Simulation summary

Crystal, Space group, Method, Remark, Result
Li2Y2FeS5, P21/m, r²SCAN, -, site magnetic moment (max.) 3.33 μ_B; μ_0M_s 0.00 T; FM stabilisation energy against the most favourable competing order -40 meV per magnetic atom
Y3TiO6, Pm, r2SCAN+U, the magnetic order is undecided, site magnetic moment (max.) 0.68 μ_B; μ_0M_s 0.03 T; FM stabilisation energy against the most favourable competing order -17 meV per magnetic atom
CaRuO5, P-1, r²SCAN, -, site magnetic moment (max.) 0.85 μ_B; μ_0M_s 0.00 T; FM stabilisation energy against the most favourable competing order -20 meV per magnetic atom
half-Heusler VNiSb, -, r2SCAN+rVV10, -, site magnetic moment (max.) 1.88 μ_B; μ_0M_s 0.47 T; unsigned degree of spin polarisation at EF 100 %; FM stabilisation energy against the most favourable competing order 47 meV per magnetic atom
Ta4WFe, P4/mmm, r²SCAN, -, site magnetic moment (max.) 1.65 μ_B; μ_0M_s 0.00 T; unsigned degree of spin polarisation at EF 0.00 %; FM stabilisation energy against the most favourable competing order -6.4 meV per magnetic atom
MgScN, P3m1, r²SCAN, -, site magnetic moment (max.) 0.05 μ_B; μ_0M_s 0.03 T; unsigned degree of spin polarisation at EF 1 %
ScGa2CrSe6, Pmn21, r2SCAN+rVV10, the magnetic order is undecided, site magnetic moment (max.) 2.94 μ_B; μ_0M_s 0.00 T; FM stabilisation energy against the most favourable competing order 0.0 meV per magnetic atom
chromium(II) orthosilicate, Fddd, HSE06, -, site magnetic moment (max.) 3.01 μ_B; μ_0M_s 0.00 T; FM stabilisation energy against the most favourable competing order -136 meV per magnetic atom
Sn2VO3(BO3), P-1, r2SCAN+rVV10, the magnetic order is undecided, site magnetic moment (max.) 1.60 μ_B; μ_0M_s 0.20 T; FM stabilisation energy against the most favourable competing order 0.0 meV per magnetic atom
AlNb3O6, R-3, r²SCAN, -, site magnetic moment (max.) 0.09 μ_B; μ_0M_s 0.00 T
V7CrGa4N4, C2/m, r²SCAN, -, site magnetic moment (max.) 2.19 μ_B; μ_0M_s 0.00 T; unsigned degree of spin polarisation at EF 0.00 %; FM stabilisation energy against the most favourable competing order -16 meV per magnetic atom
TaMoO4, P2/c, r²SCAN, -, site magnetic moment (max.) 1.52 μ_B; μ_0M_s 0.00 T; FM stabilisation energy against the most favourable competing order -173 meV per magnetic atom
SrNiN, Pnma, r²SCAN, the magnetic order is undecided, site magnetic moment (max.) 0.60 μ_B; μ_0M_s 0.07 T; unsigned degree of spin polarisation at EF 15 %; FM stabilisation energy against the most favourable competing order -24 meV per magnetic atom
Zr4V5Mo3, P-6m2, r²SCAN, -, site magnetic moment (max.) 1.14 μ_B; μ_0M_s 0.07 T; unsigned degree of spin polarisation at EF 22 %
Sc7Si3, P6_3mc, r²SCAN, -, site magnetic moment (max.) 0.14 μ_B; μ_0M_s 0.05 T; unsigned degree of spin polarisation at EF 26 %; FM stabilisation energy against the most favourable competing order 5 meV per magnetic atom
V3Te2Se, P63/mmc, r2SCAN+rVV10, -, site magnetic moment (max.) 2.49 μ_B; μ_0M_s 0.00 T; FM stabilisation energy against the most favourable competing order -187 meV per magnetic atom
Fe2CuGe, P-3m1, r²SCAN, -, site magnetic moment (max.) 2.71 μ_B; μ_0M_s 1.16 T; unsigned degree of spin polarisation at EF 5 %; FM stabilisation energy against the most favourable competing order 21 meV per magnetic atom
CdNiO2, R-3m, r2SCAN+U, -, site magnetic moment (max.) 1.70 μ_B; μ_0M_s 0.00 T; FM stabilisation energy against the most favourable competing order -5.3 meV per magnetic atom
CsFeMoO5, Pnma, r²SCAN, -, site magnetic moment (max.) 3.48 μ_B; μ_0M_s 0.00 T; FM stabilisation energy against the most favourable competing order -347 meV per magnetic atom
NiMoO3, Pm, r2SCAN+U, -, site magnetic moment (max.) 1.67 μ_B; μ_0M_s 0.43 T; unsigned degree of spin polarisation at EF 100 %; FM stabilisation energy against the most favourable competing order -36 meV per magnetic atom
SrMo2O4, P4/mmm, r2SCAN+rVV10, -, site magnetic moment (max.) 0.73 μ_B; μ_0M_s 0.00 T; unsigned degree of spin polarisation at EF 0.00 %; FM stabilisation energy against the most favourable competing order -48 meV per magnetic atom
NaCuCoSe2, P3m1, r²SCAN, -, site magnetic moment (max.) 2.24 μ_B; μ_0M_s 0.00 T; FM stabilisation energy against the most favourable competing order -70 meV per magnetic atom
NiTi2N3, C2/m, r²SCAN, -, site magnetic moment (max.) 0.87 μ_B; μ_0M_s 0.00 T; FM stabilisation energy against the most favourable competing order -4 meV per magnetic atom
AlWO5, P-3, r2SCAN+rVV10, -, site magnetic moment (max.) 0.56 μ_B; μ_0M_s 0.00 T; FM stabilisation energy against the most favourable competing order -52 meV per magnetic atom